First-principles data

Q: What does DFT-PBE give for SiO2 (P6222, hexagonal) (biaxially strained by +2% in the (0001) plane)?
A: The strain along the (0001) plane normal is -2.422 %.

Q: What does DFT-PBEsol give for Sc6InN7 (R-3m, rhombohedral) (biaxially strained by +4.5% in the (0001) plane)?
A: The strain along the (0001) plane normal is -2.171 %.

Q: What does DFT-PBEsol give for Al2NP (P3m1) (-1% biaxial strain in the (0001) plane)?
A: The strain along the (0001) plane normal is 0.556 %.

Q: What does DFT-PBEsol give for Mg2TiGeO6 (R3, rhombohedral) (biaxially strained by +1.2% in the (0001) plane)?
A: The strain along the (0001) plane normal is -0.782 %.